First-principles data

HSE06@PBE predicts that CsTlF2 (space group P4/mmm) has a theoretical direct band gap of 4.578 eV.